Computed values

Task: estimate the SevenNet-0 (machine-learned potential) result for NiAs-type VS.
Answer: lowest optical phonon at the zone centre (negative if imaginary) 170.0 cm⁻¹

Task: estimate the rVV10 result for Pt₃SSe₂Te₃ in #156.
Answer: lowest optical phonon at the zone centre (negative if imaginary) 26.57 cm⁻¹